TiAu5 (space group Cmmm), at 15 GPa | GGA-PBEsol | magnetic moment per atom: 0.10 μB/atom
Co9CuPd2 (space group Immm) | vdW-DF-cx | magnetic moment per atom: 1.33 μB/atom
inverse Heusler Mn2NiGa (space group F-43m) | PBEsol+SOC | magnetic moment per atom: 1.79 μB/atom
Cu3Au-type PtNi<sub>3</sub>, (001) biaxial strain, ε = +0.5% | r²SCAN+rVV10 | magnetic moment per atom: 0.71 μB/atom; vs experiment: unstrained PtNi3 (Cu3Au type (L1_2), ordered, Pm-3m): saturation moment per atom = 0.38 μB (annealed, ordered; extrapolated to 0 K)